When tetragonal In$_2$AsP [P4/mmm] (m/n superlattice, m = 1, n = 1) is calculated with SOGGA, the formation energy per atom is -0.03 eV/atom.
When orthorhombic Ni$_2$Rh$_4$WTa [Amm2] (m/n superlattice, m = 3, n = 3) is calculated with r2SCAN, the mass per unit volume is 13.73 g/cc, the mean nearest-neighbour (NN) spacing is 2.616 Å, the lattice parameter a is 12.87 Å, the lattice parameter b is 5.412 Å, the c-axis length is 9.315 Å and the Ta–neighbour distance averaged over the 12 closest atoms is 2.691 Å.
We ran vdW-DF-cx on orthorhombic RhIrV$_2$ [Cmmm] (m/n superlattice, m = 1, n = 1) (remark: doubtful: it includes the strain energy of another functional's geometry) and found that its formation energy per atom is -0.47 eV/atom.
We ran HSE06 on BaLaCuSe3 [P21/m] and found that its mean atomic volume is 29.4 Å³ per atom.
We ran r2SCAN on hexagonal SnAuU [P6$_3$/mmc] and found that its calculated E$_g$ is 0.00 eV. In experiments on it, the band gap is 0 eV (CaIn2 type, metallic, no gap).
When trigonal CVMo [P3m1] (m/n superlattice, m = 1, n = 1) is calculated with PET-MAD-S 1.6 (machine-learned potential), the Debye temperature derived from elastic moduli is 587.2 K.
We ran r2SCAN on rhombohedral BiRu$_3$Ti$_2$Sb [R3m] (m/n superlattice, m = 1, n = 1) and found that its mass per unit volume is 9.981 g/cc, its mean nearest-neighbour (NN) spacing is 2.635 Å, its lattice parameter a is 4.440 Å, its c-axis length is 21.33 Å, its Sb–neighbour distance averaged over the 11 closest atoms is 2.904 Å and its Bi–neighbour distance averaged over the 11 closest atoms is 2.878 Å.
When trigonal PtSeS [P3m1] is calculated with RPA@r²SCAN, the formation energy per atom is -0.42 eV/atom.
When Ni2BC [Amm2] (1 + 1 superlattice) is calculated with HSE06, the formation energy per atom is 0.20 eV/atom.
When orthorhombic MoTi [Pmmm] (m/n superlattice, m = 1, n = 1) is calculated with vdW-DF3-opt1, the mean atomic volume is 15.8 Å³ per atom.
We ran AM05 on trigonal CuZr$_2$AsP [P3m1] (m/n superlattice, m = 4, n = 4) (remark: doubtful: it includes the strain energy of another functional's geometry) and found that its formation energy per atom is -0.98 eV/atom.
When orthorhombic Ir2TaScSb2 [Pmn21] is calculated with r²SCAN+rVV10 (remark: doubtful: it includes the strain energy of another functional's geometry), the formation energy per atom is -0.90 eV/atom.
When orthorhombic Ga$_4$ScHf [Pmmm] (m/n superlattice, m = 1, n = 1) is calculated with SevenNet-0 (machine-learned potential), the formation energy per atom is -0.47 eV/atom.
When monoclinic GeSeS [Pc] (m/n superlattice, m = 1, n = 1) is calculated with r²SCAN-L (remark: doubtful: it includes the strain energy of another functional's geometry), the formation energy per atom is -0.33 eV/atom.
When a 2D sheet of Sb$_2$S$_2$Te (parallel bilayer, S-on-Sb stacking) is calculated with PET-OMAD-S+D3(BJ) (machine-learned potential), the adhesion energy between the two layers is 0.572 J m-2.
We ran HSE06 on PtSnO [Pca21] and found that its mass per unit volume is 11.40 g/cc, its mean nearest-neighbour (NN) spacing is 2.099 Å, its lattice parameter a is 5.765 Å, its lattice parameter b is 5.795 Å, its c-axis length is 5.752 Å and its average distance from Sn to the nearest atom is 2.031 Å.